* lithium zinc vanadate (LiZnVO4) (P4122): DFT (r2SCAN) formation energy -2.30 eV/atom
* Cs2Pb2O3 (I213): DFT (r2SCAN) formation energy -1.39 eV/atom
* filled skutterudite PrFe4P12: DFT (r2SCAN) formation energy -0.54 eV/atom
* Na2SiTeO6 (P-1): DFT (r2SCAN) formation energy -1.95 eV/atom
* Ir2BeSi (Fm-3m): DFT-PBE formation energy -0.64 eV/atom
* BaInAlTe4 (P4/nbm): r2SCAN+rVV10 formation energy -1.00 eV/atom
* Au3I2Cl (Cmme): r2SCAN+rVV10 formation energy -0.12 eV/atom
* C14 YRu2: DFT (r2SCAN) formation energy -0.31 eV/atom
* phi-AgIn2 (I4/mcm): DFT-PBE formation energy -0.04 eV/atom
* YRuB2 (Pnma): DFT-PBE formation energy -0.60 eV/atom
* Na3ScBr6 (R-3): r2SCAN+rVV10 formation energy -1.84 eV/atom
* CdZnSeS (R3m): r2SCAN+rVV10 formation energy -0.81 eV/atom
* CaTi(BO3)2 (P-31c): DFT (r2SCAN) formation energy -3.04 eV/atom
* Y3ThP4 (I4/mmm): DFT (r2SCAN) formation energy -1.85 eV/atom
* α-calcium pentafluoroaluminate (C2/c): DFT (r2SCAN) formation energy -4.03 eV/atom
* calcium carbodiimide (CaCN2) (R-3m): hybrid DFT (HSE06) formation energy -0.90 eV/atom; vs measured: formation enthalpy -84 kcal/mol (298 K)
* BaAg4S3 (P-1): r2SCAN+rVV10 formation energy -0.68 eV/atom
* Ca2Rh5B4 (Fmmm): DFT (r2SCAN) formation energy -0.69 eV/atom
* Ca26BiS27 (I4/mmm): DFT (r2SCAN) formation energy -2.35 eV/atom
* hcp hafnium metal (P63/mmc): DFT (r2SCAN) formation energy 0.00 eV/atom
* La4NiN (Cmcm): DFT (r2SCAN) formation energy -0.57 eV/atom
* LaRu3Si2 (P6/mmm): DFT-PBE formation energy -0.63 eV/atom
* BaBeSi (P63/mmc): r2SCAN+rVV10 formation energy -0.24 eV/atom
* Zn2TeCl2 (I-4m2): r2SCAN+rVV10 formation energy -0.98 eV/atom